Computed values

ωB97X-D3(BJ) gives AlH(CH3)2 + H2O2 → AlH(CH3)(OOH) + CH4 (gas-phase protonolysis) a Al-O distance (new bond in the first product) of 1.79 Å, a Al-O Mayer bond order (new bond in the first product) of 1.29, a Hirshfeld charge on the Al in the first product of 0.52 e, a H-C distance (new bond in the second product) of 1.10 Å and a H-C Mayer bond order (new bond in the second product) of 1.00.